Calculated properties

formula; case; functional; remark; site-minimum formation energy, charge +1 [eV]; defect formation energy at the lowest-energy site (q = -1, only the hydride counted for q = -1) [eV]; ΔEf of OH adjacent to two trapped electrons at its lowest-energy site (q = -1) [eV]
interstitial H in loosely packed, low-density amorphous InGaZnO4 (4.75 g/cm³); 168-atom cell, configuration 4, Fermi energy at the conduction band edge, ½H2 reference; r2SCAN; "a learned potential made the glass; not checked against measurements"; -1.15; 0.16; -0.16